compound & space group & system & functional & remark & result \\
\hline
MoInO$_4$ & P2$_1$/c, no. 14 & N$_\text{O}$ center (site 1 of 4), 1 in every 32 substituted & HSE06 hybrid DFT & - & calculated width of the largest electronic gap close to E$_F$ 1.605 eV; calculated highest occupied to lowest unoccupied eigenvalue gap 1.605 eV; total magnetization of the cell 7 Bohr magnetons; largest on-site spin moment 0.586 Bohr magnetons \\
Au$_2$Ag$_7$ & P-31m, no. 162 & Ni$_\text{Au}$ center, 25% Ni doping & r2SCAN meta-GGA & - & length of lattice vector a 4.984 Å; cell length c 7.085 Å; mean distance between the dopant and its 12 nearest neighbours 2.848 Å; volume change per atom -2.239 % \\
Ba$_3$Al$_4$ & Immm, no. 71 & (100) surface plane, slab thickness = 11.4 Å & r2SCAN meta-GGA & doubtful: it includes the strain energy of another functional's geometry & surface formation energy 0.73 J/m2 \\
PdNi$_2$ & P-3m1, no. 164 & (10-10) surface plane, slab thickness = 9.0 Å & r2SCAN+rVV10 & - & magnetic moment 0.66 μB/atom \\
YHg$_3$ & P6$_3$/mmc, no. 194 & (0001) surface plane, slab thickness = 9.7 Å & TM & doubtful & D(E) averaged from about 0.2 eV below to about 0.2 eV above E$_F$ 0.774 states/eV per atom \\
Al$_8$P$_3$As$_4$Sb & Pm, no. 6 & neutral Al$_\text{Sb}$ center, 64-atom simulation cell & HSE06 hybrid DFT & - & average outward displacement of the defect's nearest neighbors -0.087 Å; maximum displacement of a host atom from its unrelaxed position 0.468 Å \\
NaLa2FeO6 & R-3 & Zr substituting for La, 1 in 6 & DD-r2SCANH & - & calculated highest occupied to lowest unoccupied eigenvalue gap 0.942 eV; total magnetization of the cell 8 Bohr magnetons; largest on-site spin moment 2.723 Bohr magnetons \\
Sn$_4$BiTe$_5$ & R-3m, no. 166 & neutral V$_\text{Te}$ center (site 1 of 3), 30-atom simulation cell & r2SCAN meta-GGA & - & average outward displacement of the defect's nearest neighbors -0.694 Å; maximum displacement of a host atom from its unrelaxed position 1.706 Å \\
Y$_2$VO$_5$ & C2/c, no. 15 & - & HSE06 hybrid DFT & - & calculated highest occupied to lowest unoccupied eigenvalue gap 2.800 eV; largest on-site spin moment 0.922 Bohr magnetons \\
Sr5Mg4Zn & P4/mmm & (101) surface, 15.9 Å film & DFT (PBEsol) & - & calculated band gap 0.00 eV \\
Ag2CuSnS4 & I-4 & In substituting for Sn, 1 in 4 & HSE06 hybrid DFT & - & substitution energy 0.53 eV \\
CsBr & - & (10-10) film, about 13 Å thick, with Tl for the outermost Cs & HSE06 hybrid DFT & - & calculated minimum direct band gap 4.568 eV \\
YGa6Al & P4/mmm & neutral Al vacancy, 64-atom cell & HSE06 hybrid DFT & - & D(E) averaged from about 0.4 eV below to about 0.4 eV above E$_F$ 0.348 states/eV per atom \\
gadolinium nickelate & R-3c, no. 167 & - & r2SCAN meta-GGA & - & ΔH$_f$ -2.44 eV per atom \\
La$_2$PtAl & R3m, no. 160 & (11-20) surface plane, slab thickness = 6.8 Å & r2SCAN meta-GGA & - & workfunction 3.23 eV \\
NiAgCu4 & P-3m1 & - & HSE06 hybrid DFT & doubtful: it includes the strain energy of another functional's geometry & ΔH$_f$ 0.09 eV per atom \\
TiPt6Sn & P4/mmm & neutral Ti-on-Sn antisite, 32-atom cell, from the pure elements & r2SCAN meta-GGA & - & energy of formation -1.89 eV \\
CaPtZn$_2$ & R3m, no. 160 & (11-20) surface plane, slab thickness = 8.7 Å & r2SCAN meta-GGA & - & surface formation energy 1.03 J/m2 \\
La$_3$AuZn$_2$ & P4/mmm, no. 123 & - & DFT (PBEsol) & - & D(E) averaged from about 0.2 eV below to about 0.2 eV above E$_F$ 0.956 states/eV per atom; G$_{VRH}$ 22.74 GPa; E$_{Hill}$ 60.46 GPa; single-crystal elastic constant C11 80.30 GPa; single-crystal elastic constant C12 53.35 GPa; single-crystal elastic constant C13 47.75 GPa \\
trinickel boride & I-4, no. 82 & (100) surface plane, slab thickness = 8.3 Å & SOGGA & doubtful: it includes the strain energy of another functional's geometry & surface formation energy 2.80 J/m2 \\
Zn$_6$SSe$_2$Te$_3$ & Cm, no. 8 & Sb$_\text{Se}$ center (site 2 of 2), 1 in every 4 substituted & HISS & doubtful: the cell isn't fully relaxed & calculated width of the largest electronic gap close to E$_F$ 0.718 eV; calculated highest occupied to lowest unoccupied eigenvalue gap 0.000 eV; total magnetization of the cell 0.500 Bohr magnetons; largest on-site spin moment 0.149 Bohr magnetons \\
Zr$_6$BiSb & Pm-3, no. 200 & neutral Bi$_\text{i}$ center, 32-atom simulation cell & r2SCAN meta-GGA & - & maximum displacement of a host atom from its unrelaxed position 2.255 Å \\
HfV$_2$P & Cmcm, no. 63 & (100) surface plane, slab thickness = 6.7 Å & r2SCAN meta-GGA & - & D(E) averaged from about 0.2 eV below to about 0.2 eV above E$_F$ 0.880 states/eV per atom \\
ScHfN$_2$ & P4/mmm, no. 123 & - & DFT-LDA & - & D(E) averaged from about 0.2 eV below to about 0.2 eV above E$_F$ 0.211 states/eV per atom; mean Fermi speed 9.192 10⁵ m/s \\